First-principles data

| formula | case | theory | remark | fraction of sites with stable charge state +2 [%] | fraction of sites with stable charge state 0 [%] |
|---|---|---|---|---|---|
| oxygen vacancy in amorphous In–Ga–Zn–O (In:Ga:Zn = 10:1:1) | electron chemical potential at the CBM, 25 sampled sites that can bind excess electrons | HISS | a learned potential made the glass; not checked against measurements | 84 | 16 |